At the r²SCAN+rVV10//rev-vdW-DF2 level, the reaction Rh(acac)(CO)2(g) + 3/2 N2H4(g) → Rh(s) + 3 HCN(g) + 4 CO(g) + 5 H2(g) (acac: acetylacetonate) (remark: this method missed its lab check, putting depositions too far uphill) shows an electronic reaction energy of 8.99 eV, a reaction free energy with each gas at 1 bar (200 °C) of 1.11 eV, a reaction free energy with each gas at 1 bar (300 °C) of -0.22 eV and a reaction free energy with each gas at 1 bar (400 °C) of -1.55 eV.
At the rev-vdW-DF2 level, the band of the O-H stretch of OH bonded to Hf (the highest in wavenumber of 3 such; one mode per cell) at the reacting site before the step Hf-O-H* + SiCl4 → Hf-O-SiCl3* + HCl (earlier: HfCl4 binds at O-H and loses Cl as HCl, then H2O replaces the grafted group's Cl with OH, releasing HCl (three times)) on α-cristobalite SiO2(101) with 4.9 single silanols per nm² (1.6 nm² cell) (remark: such values missed their lab check in r2SCAN+rVV10) shows a harmonic wavenumber of 3804 cm-1.
According to harmonic transition-state theory on rev-vdW-DF2, the reaction Ru(EtCp)(dmpd)* + O* → Ru(dmpd)* + cyclo[C(CH2CH3)(O)CHCHCHCH]* on Ru(0001) (dmpd: 2,4-dimethylpentadienyl) (remark: this method missed its lab check on barriers; an adsorbed state has a lower form, perhaps behind a barrier; a lower path, on which other bonds change too, may exist; a lower minimum lies just before the saddle; only an estimate, as no saddle converged) has a log10 of the forward rate constant in s⁻¹ (200 °C, per site at unit coverages) of -10.6, a log10 of the forward rate constant in s⁻¹ (300 °C, per site at unit coverages) of -6.2 and a log10 of the forward rate constant in s⁻¹ (400 °C, per site at unit coverages) of -3.2.
At the PBEsol on r²SCAN+rVV10 geometries level, TiO2 in the rutile structure with Al on 1 of the Ti sites and F on 1 of the O sites in 8 formula units (lowest arrangement found, stress-free, space group Cm, the ideal rutile cell's axes a ≤ b) (remark: this method missed its lab check) shows an optical permittivity along a of 6.31, an optical permittivity along b of 6.31 and an optical permittivity along c of 7.38.